Calculated properties

| Crystal | System | Functional | Remark | Result |
|---|---|---|---|---|
| the gas-phase protolysis Pt(MeCp)(CH3)3 + N2H4 → Pt(NH2NH)(MeCp)(CH3)2 + CH4 | - | transition-state theory with Eckart tunneling on PBE0-D3(BJ)//ωB97X-D3(BJ) | the same calculation in ωB97M-V missed its lab check on rates | log₁₀ of the rate coefficient in cm³ molecule⁻¹ s⁻¹ at 400 °C in the high-pressure limit -27.5 |
| gas-phase ligand exchange between W(CH3)F5 and Al(CH3)3 to form W(CH3)2F4 and Al(CH3)2F | - | transition-state theory with Eckart tunneling on ωB97M-V//ωB97X-D3(BJ) (ωB97X-V for some structures) | not checked against measurements; in ωB97M-V at 300 °C it's limited by collisions, so only an upper bound; overstated, as the saddle lies below the reactants | log₁₀ of the rate coefficient in cm³ molecule⁻¹ s⁻¹ at 100 °C in the high-pressure limit -9.5; log₁₀ of the rate coefficient in cm³ molecule⁻¹ s⁻¹ at 200 °C in the high-pressure limit -9.5; log₁₀ of the rate coefficient in cm³ molecule⁻¹ s⁻¹ at 300 °C in the high-pressure limit -9.5; log₁₀ of the rate coefficient in cm³ molecule⁻¹ s⁻¹ at 400 °C in the high-pressure limit -9.6 |
| the gas-phase ligand exchange WH2(CH3)4 + SiH4 → WH3(CH3)3 + SiH3CH3 | - | transition-state theory with Eckart tunneling on r²SCAN-D4//ωB97X-D3(BJ) | not checked against measurements; part of the path wasn't followed, so the barrier may be higher | log₁₀ of the rate coefficient in cm³ molecule⁻¹ s⁻¹ at 100 °C in the high-pressure limit -21.2; log₁₀ of the rate coefficient in cm³ molecule⁻¹ s⁻¹ at 200 °C in the high-pressure limit -19.8; log₁₀ of the rate coefficient in cm³ molecule⁻¹ s⁻¹ at 300 °C in the high-pressure limit -18.9; log₁₀ of the rate coefficient in cm³ molecule⁻¹ s⁻¹ at 400 °C in the high-pressure limit -18.2 |
| gas-phase ligand exchange between MoOCl4 and In(CH3)3 to form MoO(CH3)Cl3 and In(CH3)2Cl | - | transition-state theory with Eckart tunneling on PBE0-D3(BJ)//ωB97X-D3(BJ) | not checked against measurements; part of the path wasn't followed, so the barrier may be higher; overstated, as the saddle lies below the reactants | log₁₀ of the rate coefficient in cm³ molecule⁻¹ s⁻¹ at 100 °C in the high-pressure limit -14.5; log₁₀ of the rate coefficient in cm³ molecule⁻¹ s⁻¹ at 200 °C in the high-pressure limit -14.9; log₁₀ of the rate coefficient in cm³ molecule⁻¹ s⁻¹ at 300 °C in the high-pressure limit -15.1; log₁₀ of the rate coefficient in cm³ molecule⁻¹ s⁻¹ at 400 °C in the high-pressure limit -15.2 |
| gas-phase ligand exchange InF3 + Si(CH3)3(N(CH3)2) → In(N(CH3)2)F2 + SiF(CH3)3 | - | transition-state theory with Eckart tunneling on r²SCAN-D4//ωB97X-D3(BJ) | not checked against measurements; overstated, as the saddle lies below the reactants | log₁₀ of the rate coefficient in cm³ molecule⁻¹ s⁻¹ at 100 °C in the high-pressure limit -9.6; log₁₀ of the rate coefficient in cm³ molecule⁻¹ s⁻¹ at 200 °C in the high-pressure limit -9.9; log₁₀ of the rate coefficient in cm³ molecule⁻¹ s⁻¹ at 300 °C in the high-pressure limit -10.7; log₁₀ of the rate coefficient in cm³ molecule⁻¹ s⁻¹ at 400 °C in the high-pressure limit -11.5 |
| protolysis reaction Ta(CH3)3Cl2(g) + CH3C(O)OH(g) → Ta(CH3C(O)O)(CH3)2Cl2(g) + CH4(g) | - | transition-state theory with Eckart tunneling on PBE0-D3(BJ)//ωB97X-D3(BJ) | the same calculation in ωB97M-V missed its lab check on rates | log₁₀ of the rate coefficient in cm³ molecule⁻¹ s⁻¹ at 100 °C in the high-pressure limit -16.4; log₁₀ of the rate coefficient in cm³ molecule⁻¹ s⁻¹ at 200 °C in the high-pressure limit -16.3; log₁₀ of the rate coefficient in cm³ molecule⁻¹ s⁻¹ at 300 °C in the high-pressure limit -16.2; log₁₀ of the rate coefficient in cm³ molecule⁻¹ s⁻¹ at 400 °C in the high-pressure limit -16.0 |
| Pt(CH3)2(CO) + SiH2Cl2 → Pt(SiH2Cl)(CH3)2Cl(CO) (gas phase, oxidative addition) | - | transition-state theory with Eckart tunneling on r²SCAN-D4//ωB97X-D3(BJ) | the same calculation in ωB97M-V missed its lab check on rates; overstated, as the saddle lies below the reactants; may be far slower at low pressure | log₁₀ of the rate coefficient in cm³ molecule⁻¹ s⁻¹ at 100 °C in the high-pressure limit -12.8; log₁₀ of the rate coefficient in cm³ molecule⁻¹ s⁻¹ at 200 °C in the high-pressure limit -13.4; log₁₀ of the rate coefficient in cm³ molecule⁻¹ s⁻¹ at 300 °C in the high-pressure limit -13.8; log₁₀ of the rate coefficient in cm³ molecule⁻¹ s⁻¹ at 400 °C in the high-pressure limit -14.0 |
| gas-phase protolysis WH2Cp2 + H2O2 → WH(OOH)Cp2 + H2 | - | transition-state theory with Eckart tunneling on PW6B95-D3(BJ)//ωB97X-D3(BJ) | the same calculation in ωB97M-V missed its lab check on rates | log₁₀ of the rate coefficient in cm³ molecule⁻¹ s⁻¹ at 100 °C in the high-pressure limit -40.7; log₁₀ of the rate coefficient in cm³ molecule⁻¹ s⁻¹ at 200 °C in the high-pressure limit -35.0; log₁₀ of the rate coefficient in cm³ molecule⁻¹ s⁻¹ at 300 °C in the high-pressure limit -31.2; log₁₀ of the rate coefficient in cm³ molecule⁻¹ s⁻¹ at 400 °C in the high-pressure limit -28.5 |
| gas-phase abstraction Sc(Me-amd)Cp2 + H → Sc(CH3NC(CH2)NCH3)Cp2 + H2 | Me-amd: N,N'-dimethylacetamidinate | transition-state theory with Eckart tunneling on r²SCAN-D4//ωB97X-D3(BJ) | not checked against measurements | log₁₀ of the rate coefficient in cm³ molecule⁻¹ s⁻¹ at 100 °C in the high-pressure limit -11.5; log₁₀ of the rate coefficient in cm³ molecule⁻¹ s⁻¹ at 200 °C in the high-pressure limit -11.4; log₁₀ of the rate coefficient in cm³ molecule⁻¹ s⁻¹ at 300 °C in the high-pressure limit -11.3; log₁₀ of the rate coefficient in cm³ molecule⁻¹ s⁻¹ at 400 °C in the high-pressure limit -11.2 |
| gas-phase oxidative addition Pt(acac)2 + CH3CH2I → Pt(C2H5)(acac)2I | acac: acetylacetonate | transition-state theory with Eckart tunneling on PW6B95-D3(BJ)//ωB97X-D3(BJ) | the same calculation in ωB97M-V missed its lab check on rates; may be far slower at low pressure; backside and radical paths weren't searched | log₁₀ of the rate coefficient in cm³ molecule⁻¹ s⁻¹ at 100 °C in the high-pressure limit -38.0; log₁₀ of the rate coefficient in cm³ molecule⁻¹ s⁻¹ at 200 °C in the high-pressure limit -33.0; log₁₀ of the rate coefficient in cm³ molecule⁻¹ s⁻¹ at 300 °C in the high-pressure limit -29.7; log₁₀ of the rate coefficient in cm³ molecule⁻¹ s⁻¹ at 400 °C in the high-pressure limit -27.4 |
| abstraction reaction IrCl(CO)3 + CH3 → Ir(CO)3 + CH3Cl in the gas phase | - | transition-state theory with Eckart tunneling on CCSD(T)//ωB97X-D3(BJ) | not checked against measurements; strong spin-orbit coupling is left out; its basis overbinds saddles with such heavy atoms, so the barrier is probably too low | log₁₀ of the rate coefficient in cm³ molecule⁻¹ s⁻¹ at 100 °C in the high-pressure limit -23.9; log₁₀ of the rate coefficient in cm³ molecule⁻¹ s⁻¹ at 200 °C in the high-pressure limit -21.5; log₁₀ of the rate coefficient in cm³ molecule⁻¹ s⁻¹ at 300 °C in the high-pressure limit -19.9; log₁₀ of the rate coefficient in cm³ molecule⁻¹ s⁻¹ at 400 °C in the high-pressure limit -18.7 |
| gas-phase addition reaction of WOF4 with HF giving W(OH)F5 | - | transition-state theory with Eckart tunneling on ωB97M-V//ωB97X-D3(BJ) (ωB97X-V for some structures) | not checked against measurements; may be far slower at low pressure | log₁₀ of the rate coefficient in cm³ molecule⁻¹ s⁻¹ at 100 °C in the high-pressure limit -21.6; log₁₀ of the rate coefficient in cm³ molecule⁻¹ s⁻¹ at 200 °C in the high-pressure limit -19.8; log₁₀ of the rate coefficient in cm³ molecule⁻¹ s⁻¹ at 300 °C in the high-pressure limit -18.6; log₁₀ of the rate coefficient in cm³ molecule⁻¹ s⁻¹ at 400 °C in the high-pressure limit -17.8 |
| gas-phase ligand exchange between WO2Cl2 and SiH2I2 to form WO2ClI and SiH2ClI | - | transition-state theory with Eckart tunneling on r²SCAN-D4//ωB97X-D3(BJ) | not checked against measurements | log₁₀ of the rate coefficient in cm³ molecule⁻¹ s⁻¹ at 100 °C in the high-pressure limit -28.9; log₁₀ of the rate coefficient in cm³ molecule⁻¹ s⁻¹ at 200 °C in the high-pressure limit -26.0; log₁₀ of the rate coefficient in cm³ molecule⁻¹ s⁻¹ at 300 °C in the high-pressure limit -24.2; log₁₀ of the rate coefficient in cm³ molecule⁻¹ s⁻¹ at 400 °C in the high-pressure limit -22.8 |
| the gas-phase protolysis AlH(CH3)2 + (CH3)2NNH2 → AlH(CH3N(CH3)NH)(CH3) + CH4 | - | transition-state theory with Eckart tunneling on ωB97M-V//ωB97X-D3(BJ) | this method missed its lab check on rates | log₁₀ of the rate coefficient in cm³ molecule⁻¹ s⁻¹ at 100 °C in the high-pressure limit -17.3; log₁₀ of the rate coefficient in cm³ molecule⁻¹ s⁻¹ at 200 °C in the high-pressure limit -16.9; log₁₀ of the rate coefficient in cm³ molecule⁻¹ s⁻¹ at 300 °C in the high-pressure limit -16.7; log₁₀ of the rate coefficient in cm³ molecule⁻¹ s⁻¹ at 400 °C in the high-pressure limit -16.4 |
| protonolysis reaction Nb(OH)2F3(g) + H2O(g) → Nb(OH)3F2(g) + HF(g) | - | transition-state theory with Eckart tunneling on ωB97M-V//ωB97X-D3(BJ) | this method missed its lab check on rates; a lower saddle may exist | log₁₀ of the rate coefficient in cm³ molecule⁻¹ s⁻¹ at 100 °C in the high-pressure limit -15.4; log₁₀ of the rate coefficient in cm³ molecule⁻¹ s⁻¹ at 200 °C in the high-pressure limit -15.0; log₁₀ of the rate coefficient in cm³ molecule⁻¹ s⁻¹ at 300 °C in the high-pressure limit -14.7; log₁₀ of the rate coefficient in cm³ molecule⁻¹ s⁻¹ at 400 °C in the high-pressure limit -14.4 |
| the gas-phase protolysis Ti(OH)3Cl + H2O → Ti(OH)4 + HCl | - | transition-state theory with Eckart tunneling on PW6B95-D3(BJ)//ωB97X-D3(BJ) | the same calculation in ωB97M-V missed its lab check on rates | log₁₀ of the rate coefficient in cm³ molecule⁻¹ s⁻¹ at 100 °C in the high-pressure limit -17.6; log₁₀ of the rate coefficient in cm³ molecule⁻¹ s⁻¹ at 200 °C in the high-pressure limit -16.8; log₁₀ of the rate coefficient in cm³ molecule⁻¹ s⁻¹ at 300 °C in the high-pressure limit -16.2; log₁₀ of the rate coefficient in cm³ molecule⁻¹ s⁻¹ at 400 °C in the high-pressure limit -15.8 |
| gas-phase protolysis Ti(N(CH3)2)2Cl2 + HCl → Ti(N(CH3)2)Cl3 + HN(CH3)2 | - | transition-state theory with Eckart tunneling on r²SCAN-D4//ωB97X-D3(BJ) | the same calculation in ωB97M-V missed its lab check on rates; overstated, as the saddle lies below the reactants | log₁₀ of the rate coefficient in cm³ molecule⁻¹ s⁻¹ at 100 °C in the high-pressure limit -10.2; log₁₀ of the rate coefficient in cm³ molecule⁻¹ s⁻¹ at 200 °C in the high-pressure limit -10.8; log₁₀ of the rate coefficient in cm³ molecule⁻¹ s⁻¹ at 300 °C in the high-pressure limit -11.2; log₁₀ of the rate coefficient in cm³ molecule⁻¹ s⁻¹ at 400 °C in the high-pressure limit -11.5 |
| the gas-phase abstraction RhH(CO)4 + F → Rh(CO)4 + HF | - | transition-state theory with Eckart tunneling on ωB97M-V//ωB97X-D3(BJ) | not checked against measurements; in ωB97M-V at 300 °C it's limited by collisions, so only an upper bound; overstated, as the saddle lies below the reactants | log₁₀ of the rate coefficient in cm³ molecule⁻¹ s⁻¹ at 100 °C in the high-pressure limit -9.3; log₁₀ of the rate coefficient in cm³ molecule⁻¹ s⁻¹ at 200 °C in the high-pressure limit -9.2; log₁₀ of the rate coefficient in cm³ molecule⁻¹ s⁻¹ at 300 °C in the high-pressure limit -9.2; log₁₀ of the rate coefficient in cm³ molecule⁻¹ s⁻¹ at 400 °C in the high-pressure limit -9.1 |
| abstraction reaction AlH(CH3)2 + CF3 → Al(CH3)2 + CHF3 in the gas phase | - | transition-state theory with Eckart tunneling on PBE0-D3(BJ)//ωB97X-D3(BJ) | - | log₁₀ of the rate coefficient in cm³ molecule⁻¹ s⁻¹ at 100 °C in the high-pressure limit -14.4; log₁₀ of the rate coefficient in cm³ molecule⁻¹ s⁻¹ at 200 °C in the high-pressure limit -14.3; log₁₀ of the rate coefficient in cm³ molecule⁻¹ s⁻¹ at 300 °C in the high-pressure limit -14.2; log₁₀ of the rate coefficient in cm³ molecule⁻¹ s⁻¹ at 400 °C in the high-pressure limit -14.1 |
| protonolysis reaction Ti(OH)3Br(g) + H2O(g) → Ti(OH)4(g) + HBr(g) | - | transition-state theory with Eckart tunneling on r²SCAN-D4//ωB97X-D3(BJ) | the same calculation in ωB97M-V missed its lab check on rates | log₁₀ of the rate coefficient in cm³ molecule⁻¹ s⁻¹ at 100 °C in the high-pressure limit -14.9; log₁₀ of the rate coefficient in cm³ molecule⁻¹ s⁻¹ at 200 °C in the high-pressure limit -14.6; log₁₀ of the rate coefficient in cm³ molecule⁻¹ s⁻¹ at 300 °C in the high-pressure limit -14.4; log₁₀ of the rate coefficient in cm³ molecule⁻¹ s⁻¹ at 400 °C in the high-pressure limit -14.3 |
| gas-phase protolysis Ru(C2H5)Cp(CO)2 + PH3 → Ru(PH2)Cp(CO)2 + C2H6 | - | transition-state theory with Eckart tunneling on r²SCAN-D4//ωB97X-D3(BJ) | the same calculation in ωB97M-V missed its lab check on rates; part of the path wasn't followed, so the barrier may be higher | log₁₀ of the rate coefficient in cm³ molecule⁻¹ s⁻¹ at 100 °C in the high-pressure limit -37.2; log₁₀ of the rate coefficient in cm³ molecule⁻¹ s⁻¹ at 200 °C in the high-pressure limit -32.2; log₁₀ of the rate coefficient in cm³ molecule⁻¹ s⁻¹ at 300 °C in the high-pressure limit -28.9; log₁₀ of the rate coefficient in cm³ molecule⁻¹ s⁻¹ at 400 °C in the high-pressure limit -26.5 |
| gas-phase insertion pathway from RhH(CO)4 + SiHCl to Rh(SiH2Cl)(CO)4 | - | transition-state theory with Eckart tunneling on PW6B95-D3(BJ)//ωB97X-D3(BJ) | the same calculation in ωB97M-V missed its lab check on rates; may be far slower at low pressure | log₁₀ of the rate coefficient in cm³ molecule⁻¹ s⁻¹ at 100 °C in the high-pressure limit -10.6; log₁₀ of the rate coefficient in cm³ molecule⁻¹ s⁻¹ at 200 °C in the high-pressure limit -11.3; log₁₀ of the rate coefficient in cm³ molecule⁻¹ s⁻¹ at 300 °C in the high-pressure limit -11.8; log₁₀ of the rate coefficient in cm³ molecule⁻¹ s⁻¹ at 400 °C in the high-pressure limit -12.1 |
| the gas-phase ligand exchange NbH3Cp2 + Al(CH3)3 → NbH3(CH3)Cp + Al(CH3)2Cp | - | transition-state theory with Eckart tunneling on r²SCAN-D4//ωB97X-D3(BJ) | not checked against measurements; one step's saddle wasn't found in DFT | log₁₀ of the rate coefficient in cm³ molecule⁻¹ s⁻¹ at 100 °C in the high-pressure limit -36.0; log₁₀ of the rate coefficient in cm³ molecule⁻¹ s⁻¹ at 200 °C in the high-pressure limit -31.1; log₁₀ of the rate coefficient in cm³ molecule⁻¹ s⁻¹ at 300 °C in the high-pressure limit -28.2; log₁₀ of the rate coefficient in cm³ molecule⁻¹ s⁻¹ at 400 °C in the high-pressure limit -26.2 |
| the gas-phase protolysis RuF5 + H2O2 → Ru(OOH)F4 + HF | - | transition-state theory with Eckart tunneling on r²SCAN-D4//ωB97X-D3(BJ) (ωB97X-V for some structures) | the same calculation in ωB97M-V missed its lab check on rates; overstated, as the saddle lies below the reactants | log₁₀ of the rate coefficient in cm³ molecule⁻¹ s⁻¹ at 100 °C in the high-pressure limit -17.7; log₁₀ of the rate coefficient in cm³ molecule⁻¹ s⁻¹ at 200 °C in the high-pressure limit -16.8; log₁₀ of the rate coefficient in cm³ molecule⁻¹ s⁻¹ at 300 °C in the high-pressure limit -16.1; log₁₀ of the rate coefficient in cm³ molecule⁻¹ s⁻¹ at 400 °C in the high-pressure limit -15.6 |
| gas-phase abstraction by CH3 from the nickel aminoalkoxide Ni(dmap)2, yielding Ni(CH3N(CH3)CHCH(CH3)O)(dmap) and CH4 | dmap: 1-dimethylamino-2-propoxide | transition-state theory with Eckart tunneling on ωB97M-V//ωB97X-D3(BJ) | not checked against measurements | log₁₀ of the rate coefficient in cm³ molecule⁻¹ s⁻¹ at 100 °C in the high-pressure limit -18.6; log₁₀ of the rate coefficient in cm³ molecule⁻¹ s⁻¹ at 200 °C in the high-pressure limit -17.6; log₁₀ of the rate coefficient in cm³ molecule⁻¹ s⁻¹ at 300 °C in the high-pressure limit -16.8; log₁₀ of the rate coefficient in cm³ molecule⁻¹ s⁻¹ at 400 °C in the high-pressure limit -16.2 |
| the gas-phase protolysis Ta(CH3)Cl2I2 + HI → TaCl2I3 + CH4 | - | transition-state theory with Eckart tunneling on r²SCAN-D4//ωB97X-D3(BJ) | the same calculation in ωB97M-V missed its lab check on rates | log₁₀ of the rate coefficient in cm³ molecule⁻¹ s⁻¹ at 100 °C in the high-pressure limit -19.2; log₁₀ of the rate coefficient in cm³ molecule⁻¹ s⁻¹ at 200 °C in the high-pressure limit -18.2; log₁₀ of the rate coefficient in cm³ molecule⁻¹ s⁻¹ at 300 °C in the high-pressure limit -17.6; log₁₀ of the rate coefficient in cm³ molecule⁻¹ s⁻¹ at 400 °C in the high-pressure limit -17.1 |
| gas-phase oxidative addition MoHCp(CO)2 + CH3OH → MoH2(CH3O)Cp(CO)2 | - | transition-state theory with Eckart tunneling on PBE0-D3(BJ)//ωB97X-D3(BJ) | the same calculation in ωB97M-V missed its lab check on rates; may be far slower at low pressure | log₁₀ of the rate coefficient in cm³ molecule⁻¹ s⁻¹ at 100 °C in the high-pressure limit -16.3; log₁₀ of the rate coefficient in cm³ molecule⁻¹ s⁻¹ at 200 °C in the high-pressure limit -16.0; log₁₀ of the rate coefficient in cm³ molecule⁻¹ s⁻¹ at 300 °C in the high-pressure limit -15.7; log₁₀ of the rate coefficient in cm³ molecule⁻¹ s⁻¹ at 400 °C in the high-pressure limit -15.5 |
| protonolysis reaction WBr5(g) + PH3(g) → W(PH2)Br4(g) + HBr(g) | - | transition-state theory with Eckart tunneling on PW6B95-D3(BJ)//ωB97X-D3(BJ) | the same calculation in ωB97M-V missed its lab check on rates; strong spin-orbit coupling is left out | log₁₀ of the rate coefficient in cm³ molecule⁻¹ s⁻¹ at 100 °C in the high-pressure limit -23.0; log₁₀ of the rate coefficient in cm³ molecule⁻¹ s⁻¹ at 200 °C in the high-pressure limit -21.1; log₁₀ of the rate coefficient in cm³ molecule⁻¹ s⁻¹ at 300 °C in the high-pressure limit -19.8; log₁₀ of the rate coefficient in cm³ molecule⁻¹ s⁻¹ at 400 °C in the high-pressure limit -18.9 |
| the gas-phase ligand exchange BBr3 + SiH2I2 → BBr2I + SiH2BrI | - | transition-state theory with Eckart tunneling on ωB97M-V//ωB97X-D3(BJ) | not checked against measurements | log₁₀ of the rate coefficient in cm³ molecule⁻¹ s⁻¹ at 100 °C in the high-pressure limit -31.3; log₁₀ of the rate coefficient in cm³ molecule⁻¹ s⁻¹ at 200 °C in the high-pressure limit -27.9; log₁₀ of the rate coefficient in cm³ molecule⁻¹ s⁻¹ at 300 °C in the high-pressure limit -25.7; log₁₀ of the rate coefficient in cm³ molecule⁻¹ s⁻¹ at 400 °C in the high-pressure limit -24.1 |
| the gas-phase ligand exchange TaH(CH3)2Cl2 + BH3 → TaH2(CH3)Cl2 + BH2CH3 | - | transition-state theory with Eckart tunneling on ωB97M-V//ωB97X-D3(BJ) | not checked against measurements; in ωB97M-V at 300 °C it's limited by collisions, so only an upper bound; overstated, as the saddle lies below the reactants; the pair may be trapped as a complex | log₁₀ of the rate coefficient in cm³ molecule⁻¹ s⁻¹ at 100 °C in the high-pressure limit -9.2; log₁₀ of the rate coefficient in cm³ molecule⁻¹ s⁻¹ at 200 °C in the high-pressure limit -9.2; log₁₀ of the rate coefficient in cm³ molecule⁻¹ s⁻¹ at 300 °C in the high-pressure limit -9.1; log₁₀ of the rate coefficient in cm³ molecule⁻¹ s⁻¹ at 400 °C in the high-pressure limit -9.1 |
| gas-phase ligand exchange between SnHCl3 and SiH4 to form SnH2Cl2 and SiH3Cl | - | transition-state theory with Eckart tunneling on r²SCAN-D4//ωB97X-D3(BJ) | not checked against measurements | log₁₀ of the rate coefficient in cm³ molecule⁻¹ s⁻¹ at 100 °C in the high-pressure limit -31.3; log₁₀ of the rate coefficient in cm³ molecule⁻¹ s⁻¹ at 200 °C in the high-pressure limit -27.4; log₁₀ of the rate coefficient in cm³ molecule⁻¹ s⁻¹ at 300 °C in the high-pressure limit -24.9; log₁₀ of the rate coefficient in cm³ molecule⁻¹ s⁻¹ at 400 °C in the high-pressure limit -23.0 |
| the gas-phase oxidative addition Ir(acac)(CO)2 + H2S → IrH(acac)(SH)(CO)2 | acac: acetylacetonate | transition-state theory with Eckart tunneling on PBE0-D3(BJ)//ωB97X-D3(BJ) | the same calculation in ωB97M-V missed its lab check on rates; may be far slower at low pressure | log₁₀ of the rate coefficient in cm³ molecule⁻¹ s⁻¹ at 100 °C in the high-pressure limit -23.8; log₁₀ of the rate coefficient in cm³ molecule⁻¹ s⁻¹ at 200 °C in the high-pressure limit -21.6; log₁₀ of the rate coefficient in cm³ molecule⁻¹ s⁻¹ at 300 °C in the high-pressure limit -20.1; log₁₀ of the rate coefficient in cm³ molecule⁻¹ s⁻¹ at 400 °C in the high-pressure limit -19.0 |